First-principles data

WMn (Pm-3m)
functional: DFT-PBE
G-modulus: 71 GPa
elastic modulus (E): 195 GPa

Gd2UHfN4 (R3m)
functional: DFT-r2SCAN
G-modulus: 123 GPa
elastic modulus (E): 304 GPa

RbRhPb3 (P63/mmc)
functional: r2SCAN+rVV10
G-modulus: 22 GPa
elastic modulus (E): 54 GPa

tetragonal BaO2 (I4/mmm)
functional: DFT-r2SCAN
G-modulus: 39.9 GPa
elastic modulus (E): 102 GPa

Ba6PbSn2 (P-62m)
functional: r2SCAN+rVV10
G-modulus: 12 GPa
elastic modulus (E): 32 GPa

Ir3BeB2 (P63/mmc)
functional: DFT-r2SCAN
G-modulus: 114 GPa
elastic modulus (E): 303 GPa

Ni6Ga2Si (P-62m)
functional: DFT-PBE
G-modulus: 61.7 GPa
elastic modulus (E): 165 GPa

W4Si8N16Se3 (P1)
functional: r2SCAN+rVV10
G-modulus: 42.4 GPa
elastic modulus (E): 107 GPa

TlCu2Br3 (Cmc21)
functional: r2SCAN+rVV10
G-modulus: 7 GPa
elastic modulus (E): 18 GPa

CrB-type HfPt
functional: DFT-PBE
G-modulus: 57 GPa
elastic modulus (E): 154 GPa

PaCl4 (I41/amd)
functional: r2SCAN+rVV10
G-modulus: 21 GPa
elastic modulus (E): 55 GPa

Pd2BeSi (P21), ISPIN = 1
functional: DFT-r2SCAN
G-modulus: 73 GPa
elastic modulus (E): 193 GPa

Na2(NO2)(NO3) (P1)
functional: DFT-r2SCAN
G-modulus: 8 GPa
elastic modulus (E): 22 GPa

Na2Ca2NCl3 (R-3m)
functional: DFT-r2SCAN
G-modulus: 29.7 GPa
elastic modulus (E): 73 GPa

Y2CuSi3 (Pmm2)
functional: DFT-r2SCAN
G-modulus: 71 GPa
elastic modulus (E): 174 GPa

CoCr5O9 (P-1)
functional: r2SCAN+U
G-modulus: 124 GPa
elastic modulus (E): 316 GPa

LuNiGe2 (Cmcm)
functional: DFT-r2SCAN
G-modulus: 35 GPa
elastic modulus (E): 94 GPa

Mg2ScO2(BO3) (Pm)
functional: DFT-r2SCAN
G-modulus: 83 GPa
elastic modulus (E): 210 GPa

groutite (MnO(OH))
functional: DFT-r2SCAN
G-modulus: 57 GPa
elastic modulus (E): 143 GPa

CuAl2-type FeGe2
functional: DFT-r2SCAN
G-modulus: 88 GPa
elastic modulus (E): 212 GPa

La2Zn17 (R-3m)
functional: DFT-PBE
G-modulus: 49.6 GPa
elastic modulus (E): 122 GPa

Hf2GeO6 (C2/c)
functional: DFT-r2SCAN
G-modulus: 77.2 GPa
elastic modulus (E): 207 GPa

Pa3NbS4 (R-3m)
functional: DFT-r2SCAN
G-modulus: 35 GPa
elastic modulus (E): 94 GPa

Li2MgF4 (I4/mmm)
functional: DFT-r2SCAN
G-modulus: 44 GPa
elastic modulus (E): 110 GPa